Simulation summary

Formula & Case & Method & Remark & Thermodynamic charge-state transition energy (0/-1) measured from the valence band top of amorphous In$_{2}$O$_{3}$ [eV] \\
\hline
oxygen-vacancy–nitrogen complex near the interface of an amorphous HfO$_{2}$ film on amorphous In$_{2}$O$_{3}$ & 5.4 Å deep in a-HfO$_{2}$, measured from interface 1 & DFT (r2SCAN) & one site in one model; a metastable level in HSE06; the same calculation in HSE06 missed its lab check & 0.60 \\